First-principles data

When the (010) surface of MgBe2Te3 (Cc) (6.3 Å film) is calculated with DFT-PBEsol, the E_vac − E_CBM is 3.72 eV. When CuMg2F8 (C2/m) is calculated with SevenNet-l3i5 (machine-learned potential), the formation energy from the elements is -2.38 eV atom⁻¹. When a (11-20)-oriented surface of ZnCaAsH (R-3m) (thickness t = 10.2 Å) is calculated with r²SCAN+SOC (remark: doubtful: it includes the strain energy of another functional's geometry), the surface energy is 0.73 J m⁻². When As substituting for Te in CdAlSbTe (R3m) (1 in 7) is calculated with hybrid DFT (HSE06), the computed maximum gap around the Fermi energy is 1.621 eV and the computed highest occupied to lowest unoccupied eigenvalue gap is 0.000 eV.